Computed values

Crystal	System	Method	Remark	Result
an O vacancy near the interface of GeO2 on Ge(001)	2.1 Å into the amorphous GeO2 from interface 1, total charge 0, reaction: Ge-Ge + HF → Ge-F + H-Ge	HISS	one path at one site in one model; not checked against measurements	transition-state energy relative to the isolated neutral site and gas-phase HF 2.28 eV; final-state energy relative to the isolated neutral site and gas-phase HF 0.51 eV
oxygen monovacancy in the near-interface region of HfO2/SiO2 on (001) Si0.5Ge0.5 under Si-matched in-plane strain	0.3 Å into the Si0.5Ge0.5 from interface 1, the upper (001) face of Si0.5Ge0.5 against SiO2, total charge 0, reaction: Si-Si + HF → Si-F + H-Si	HISS	one path at one site in one model; an end point may not be fully relaxed; more than one step, with one saddle converged; not checked against measurements	transition-state energy relative to the isolated neutral site and gas-phase HF 1.75 eV
a regular Si-O bond near the interface of SiO2 on Si(001)	0.7 Å into the amorphous SiO2 from interface 1, total charge 0, reaction: among the atoms of Si-O + HF, a step that breaks F-H and forms Si-F and O-H	HSE06	one path at one site in one model; a more direct path may be much lower; not checked against measurements	transition-state energy relative to the isolated neutral site and gas-phase HF 1.11 eV
regular Hf-O bond near the interface of an amorphous HfO2 film on monolayer MoS2	2.1 Å into the amorphous HfO2 from interface 1, total charge 0, reaction: Hf-O + HF → Hf-F + H-O	HISS	one path at one site in one model; a doubtful saddle; no saddle lies above both ends; not checked against measurements	transition-state energy relative to the isolated neutral site and gas-phase HF 0.49 eV